r2SCAN+rVV10 run on a-SiCN:H (21 at.% H, Si46N32C26H28), reaction Si-N + H2 → Si-H + H-N of one molecule with one Si-N bond, at one 1.84 Å bond picked for a low product, with the attacked Si bonded to 1 N and 3 C, and the leaving N to 3 Si at angles of 84° and 132° to the bond, before the molecule comes (remark: the glass is a bond-switching model) finished: partial charge of the attacked silicon from Bader analysis = 2.76 e, Bader charge of the leaving nitrogen = -2.22 e
r2SCAN+rVV10 run on amorphous Zn2SiO4, reaction Si-O + H2 → Si-H + H-O of one molecule with one Si-O bond, at one 1.6 Å bond picked for a low transition state, with the attacked Si bonded to 4 O, and the leaving O to 1 Si and 1 Zn at an angle of 109° to the bond, before the molecule comes (remark: a learned potential made the glass) finished: partial charge of the attacked silicon from Bader analysis = 3.22 e, Bader charge of the leaving oxygen = -1.50 e